First-principles data

formula & space group & case & theory & remark & calculated bandgap energy [eV] \\
\hline
InGaS2 & I4/mcm & - & HISS & doubtful & 0.33 \\
RbBrF2 & R-3m & on the lattice of KBrF2 & DFT-r2SCAN & doubtful: a control may not isolate what it is meant to, or may not be quite as described & 3.23 \\